Simulation summary

[r2SCAN meta-GGA] VPt2Ga intermetallic [#194] (remark: doubtful): energy of formation = -0.5 eV per atom
[r2SCAN meta-GGA] Y2Pt2NiPdIn2 [#156], 1:1 superlattice: energy of formation = -0.9 eV per atom